| compound | space group | system | theory | remark | hole mass (harmonic mean over directions) [m_e] |
|---|---|---|---|---|---|
| Li$_{14}$P$_{2}$N$_{6}$O$_{3}$ | P$\bar{3}$ | - | DFT (r2SCAN) | - | 2.452 |
| C$_{10}$H$_{8}$As$_{3}$O$_{6}$Nb | C2 | - | r2SCAN+D3(BJ)-ATM | doubtful | 6.923 |
| RbKH2S2O6 | P1 | +3% uniaxial strain along [001] | DFT-PBEsol | doubtful | 4.390 |
| Cs$_{2}$Cu$_{2}$Cd$_{2}$Se$_{3}$S | Cm | +2.25% [100] uniaxial strain | hybrid DFT (HSE06) | doubtful | 1.128 |
| Ga$_{7}$P$_{4}$As$_{3}$ | R3m | - | DFT (r2SCAN) | - | 0.219 |
| K$_{2}$Se$_{5}$ | C2/m | - | DFT (r2SCAN) | - | 0.467 |
| Be$_{2}$Cd$_{3}$Se$_{2}$Te$_{3}$ | R3m | - | DFT (r2SCAN) | - | 0.316 |
| ZrSiSe$_{4}$ | I4$_{1}$/amd | - | DFT (LDA) | - | 0.813 |
| monoclinic C₇H₄BrNS | P2₁, no. 4 | under an applied pressure of 1.5 GPa | optB88-vdW | - | 3.098 |
| SrBi2TiO6 | R3 | at 12 GPa | TPSS | - | 2.557 |
| CdI2-type NiO$_{2}$ | - | -1.6% [1$\bar{1}$00] uniaxial strain | r2SCAN+rVV10 | doubtful | 3.204 |
| SrYF$_{5}$ | P4/mmm | - | vdW-DF3-opt2 | doubtful | 3.365 |
| Sc3Al3WO12 | R3 | - | OFR2 | - | 7.009 |
| GaBN2 | P3m1 | - | rMS-RPBEl | - | 0.673 |
| Cu$_{2}$HgSiS$_{4}$ | I$\bar{4}$2m | at 2 gigapascals | DFT-PBEsol | - | 0.349 |
| ScPO$_{4}$ | Cmcm | - | hybrid DFT (HSE06) | doubtful | 1.799 |